- KCaP$_{3}$O$_{9}$ (P-6c2): DFT (r2SCAN) static ε$_{r}$ 5.0
- Pr3Si2S8Br (C2/c): DFT (r2SCAN) static ε$_{r}$ 13.2
- Ca$_{2}$CoF$_{6}$ (P2$_{1}$/c): r2SCAN+U and HSE06 static ε$_{r}$ 6.5
- Bi$_{4}$Ta$_{2}$O$_{11}$ (P-1): DFT (r2SCAN) static ε$_{r}$ 66.6
- dithorium oxide phosphate (Cmce): DFT (r2SCAN) static ε$_{r}$ 9.2
- K$_{2}$HgSnSe$_{4}$ (I-42m): r2SCAN and r2SCAN+rVV10 static ε$_{r}$ 10.5
- uvarovite (Ca$_{3}$Cr$_{2}$Si$_{3}$O$_{12}$): r2SCAN+U and HSE06 static ε$_{r}$ 8.8
- Sn$_{3}$As$_{4}$ (P-43m): r2SCAN and r2SCAN+rVV10 static ε$_{r}$ 17.2
- Ag$_{2}$CdSiSe$_{2}$S$_{2}$ (C2): DFT (r2SCAN) static ε$_{r}$ 9.7
- SrMgB$_{2}$O$_{5}$ (P2$_{1}$/c): DFT (r2SCAN) static ε$_{r}$ 7.9
- FeAs4 (C2221): DFT (r2SCAN) static ε$_{r}$ 30.9
- Ba2LaGaS5 (P-1): r2SCAN and r2SCAN+rVV10 static ε$_{r}$ 12.1
- full-Heusler Fe$_{2}$TaAl: DFT (r2SCAN) static ε$_{r}$ 48.8
- Ba2YGaTe5 (Cmc21): r2SCAN and r2SCAN+rVV10 static ε$_{r}$ 14.0
- PdP3O9 (P-1): r2SCAN and HSE06 static ε$_{r}$ 5.3
- β-indium monoselenide: r2SCAN and r2SCAN+rVV10 static ε$_{r}$ 9.5 [experiment: InSe (phase not stated): static permittivity = 10.6]